Simulation summary

Within r²SCAN, a germanium atom occupying a bismuth lattice site (Ge_Bi) in Au-Cu-Bi compound Au5CuBi [P4/mmm] (site fraction 1/4) is found to have a lattice constant a of 3.970 Å, a lattice constant c of 8.536 Å, a mean distance from the doped site to its 8 nearest neighbours of 2.911 Å and a change in volume per atom of -1.781 %.
Bi substituting for Cu in Cu2HgSnS4 [I-42m] (1 in 8) was studied in GGA-PBEsol, where its lattice constant a equals 5.627 Å, its lattice constant c equals 11.13 Å, its mean distance from the doped site to its 4 nearest neighbours equals 2.697 Å and its change in volume per atom equals 5.769 %.
Within r²SCAN, a copper atom occupying a gold lattice site (Cu_Au) in Ba-Au compound BaAu [Pnma] (site fraction 1/16) is found to have a lattice constant a of 8.419 Å, a lattice constant b of 4.943 Å, a lattice constant c of 6.435 Å, a mean distance from the doped site to its 9 nearest neighbours of 3.312 Å and a change in volume per atom of -0.083 %.
An iron atom occupying a nickel lattice site (Fe_Ni) in palladium cobalt nickel germanide (PdCo2NiGe2) [P3m1] (site fraction 1/6) was studied in GGA-PBEsol, where its lattice constant a equals 3.999 Å, its lattice constant c equals 5.217 Å, its mean distance from the doped site to its 11 nearest neighbours equals 2.550 Å and its change in volume per atom equals 0.029 %.
the Y-Pt-Zn compound Y3PtZn2 [P-3m1] was studied in r²SCAN, where its lattice constant a equals 4.974 Å and its lattice constant c equals 6.142 Å.
Within r²SCAN, Cr substituting for Ge in GeSe2 [I-42d] (1 in 10) is found to have a lattice constant a of 5.911 Å, a lattice constant c of 9.610 Å, a mean distance from the doped site to its 4 nearest neighbours of 2.322 Å and a change in volume per atom of -0.798 %.
Within GGA-PBEsol, magnesium manganese indium sulfide (MgMnIn4S8) [R3m] (remark: not the ground state) is found to have a lattice constant a of 7.610 Å and a lattice constant c of 18.37 Å.
Within GGA-PBEsol, a selenium atom occupying a chlorine lattice site (Se_Cl) in rorisite (CaFCl) [P4/nmm] (+1.2% biaxial strain in the (001) plane, 1/8 doping) is found to have a lattice constant a of 3.892 Å, a lattice constant c of 6.790 Å, a mean distance from the doped site to its 13 nearest neighbours of 3.141 Å and a change in volume per atom of 1.992 %.